Within LAK on r2SCAN geometries, an O atom (bonded to 1 In and 2 Ga; to 2 In and 1 Ga without the defect; 2.84 Å from the defect) at interstitial H (charge -1; as H on metal; nearest metals In at 1.8 Å, Ga at 2.1 Å, Ga at 2.6 Å, Ga at 2.8 Å and Ga at 2.8 Å) in a-InGaZnO₄ (cooling rate 3 K/ps) (remark: such values missed their lab check; a learned potential made the glass; usually not the lowest form at this charge; includes a lasting rearrangement of the glass) is found to have a nuclear quadrupole coupling constant C_Q of ¹⁷O of 2.61 MHz.